PBEsol gives Sr at the K position (SrK) in cubic Rb2KFeF6 (1 out of 4) an a-axis lattice constant of 8.830 Å, an average distance from the impurity site to the 6 nearest atoms of 2.373 Å and a volumetric strain based on volume per atom of -0.754 %. PBE predicts that Ge at the As position (GeAs) (site 6 of 6) in In7AlP2As6 in Pm (doped with 8.33% germanium) has an a-axis lattice constant of 8.585 Å, a b of 4.257 Å, a c-axis lattice parameter of 12.25 Å, an average distance from the impurity site to the 4 nearest atoms of 2.655 Å and a volumetric strain based on volume per atom of -0.059 %. r2SCAN predicts that C at the N position (CN) in aluminium nitride in F-43m (1 out of 27) has an a-axis lattice constant of 4.380 Å, an average distance from the impurity site to the 4 nearest atoms of 1.947 Å and a volumetric strain based on volume per atom of 0.715 %. PBEsol predicts that Sc2AlN3 in I4/mmm has an a-axis lattice constant of 3.099 Å, a c-axis lattice parameter of 12.97 Å, a density ρ of 4.237 g/cm³, a mean nearest-neighbour distance of 2.092 Å and a shortest interatomic contact of 2.071 Å. PBEsol gives RuNiSi2 in P4/mmm an a-axis lattice constant of 2.908 Å, a c-axis lattice parameter of 5.511 Å, a density ρ of 7.693 g/cm³, a mean nearest-neighbour distance of 2.453 Å and a shortest interatomic contact of 2.430 Å. PBEsol predicts that V substituting for Zr in rock-salt ZrN in Fm-3m (1 in 16) has an a-axis lattice constant of 4.533 Å, an average distance from the impurity site to the 6 nearest atoms of 2.225 Å and a volumetric strain based on volume per atom of -1.412 %. rev-vdW-DF2 gives CuSn3O4 in I4mm an a-axis lattice constant of 5.406 Å, a c-axis lattice parameter of 9.542 Å, a density ρ of 5.760 g/cm³, a mean nearest-neighbour distance of 2.061 Å and an average spacing between neighboring layers of 4.771 Å. PBEsol gives TaNbN2 in P-3m1 an a-axis lattice constant of 2.952 Å and a c-axis lattice parameter of 11.07 Å. PBE gives an isolated sheet of manganese thiophosphate an a-axis lattice constant of 6.086 Å and a thickness d from the bottommost to the topmost atom of 3.249 Å. PBE gives Al substituting for In in PtIn2 in Fm-3m (1 in 16) an a-axis lattice constant of 6.438 Å, an average distance from the impurity site to the 4 nearest atoms of 2.669 Å and a volumetric strain based on volume per atom of -1.301 %. PBEsol predicts that Pb at the Li position (PbLi) in lithium hydride in R-3m (biaxial ε_∥ = -2.4% on (111), doping level 1/16) has an a-axis lattice constant of 2.747 Å, a c-axis lattice parameter of 7.412 Å, an average distance from the impurity site to the 6 nearest atoms of 2.265 Å and a volumetric strain based on volume per atom of 6.322 %. PBE gives 6H-zinc(II) sulfide in P63mc an a-axis lattice constant of 3.849 Å and a c-axis lattice parameter of 18.88 Å. In experiments on it, a = 3.82, c = 18.71 Å (6H). PBE gives Ge2Si3 in R3m an a-axis lattice constant of 3.950 Å and a c-axis lattice parameter of 48.35 Å. PBEsol gives Sr2Bi in I4/mmm an a-axis lattice constant of 5.029 Å, a c-axis lattice parameter of 17.91 Å, a density ρ of 5.636 g/cm³, a mean nearest-neighbour distance of 3.402 Å and a shortest interatomic contact of 3.358 Å. In experiments on Sr2Bi (I4/mmm), a = 5.01, c = 17.68 Å (La2Sb type, X-ray diffraction) and the density is 5.75 g/cm³ (La2Sb type, X-ray diffraction). PBE predicts that Pt4CuAl10 in I4/mmm has an a-axis lattice constant of 4.174 Å and a c-axis lattice parameter of 29.71 Å. PBE predicts that zinc-blende SiGe has an a-axis lattice constant of 5.597 Å.